First-principles data

When SnMn<sub>3</sub> in Fm-3m is calculated with hybrid DFT (HSE06) (remark: not the ground state), the net magnetization is 3.10 Bohr magnetons per atom. When Ga<sub>3</sub>Co<sub>6</sub>Nb<sub>2</sub>Ti in Immm is calculated with r2SCAN+rVV10, the net magnetization is 0.42 Bohr magnetons per atom. When manganese monotelluride (MnTe) in Cmc2<sub>1</sub> is calculated with MN15-L, the net magnetization is 0.00 Bohr magnetons per atom. We ran DFT-PBEsol on PtRu<sub>3</sub>Gd<sub>2</sub> in R-3m and found that its net magnetization is 2.30 Bohr magnetons per atom. When Ba2HfFeO6 in Fm-3m is calculated with DFT (r2SCAN), the net magnetization is 0.40 Bohr magnetons per atom. When Ir<sub>3</sub>MnV<sub>2</sub> in P4/mmm is calculated with MGGAC, the net magnetization is 1.26 Bohr magnetons per atom. When RuSF in P3m1 is calculated with r2SCAN+SOC, the net magnetization is 0.28 Bohr magnetons per atom. We ran DFT-PBEsol on barium hexafluoroiridate(IV) (BaIrF<sub>6</sub>) in R-3m and found that its net magnetization is 0.12 Bohr magnetons per atom. We ran DFT (r2SCAN) on CoFe<sub>2</sub> in Fd-3m and found that its net magnetization is 2.42 Bohr magnetons per atom. We ran TM on CoIn4 in Ccce (on the lattice of CoSn4) (remark: doubtful) and found that its net magnetization is 0.09 Bohr magnetons per atom. We ran AM05 on Mn<sub>3</sub>Al<sub>2</sub>Hf in P4/mmm and found that its net magnetization is 1.23 Bohr magnetons per atom. When Fe<sub>5</sub>SiAs in P4/mmm (-1% biaxial strain in the (001) plane) is calculated with PBEsol+SOC, the net magnetization is 1.27 Bohr magnetons per atom.